Q: What does r²SCAN give for BaHfO6SrZr (Pmmm, orthorhombic) (-0.5% uniaxial deformation along [001])?
A: The calculated minimum direct band gap is 4.060 eV.